Calculated properties

Formula; Space group; Case; Method; Volume per atom [Å³ per atom]
InGa3N4; P-43m; +1% uniaxial strain along [110]; SevenNet-0 (machine-learned potential); 12.8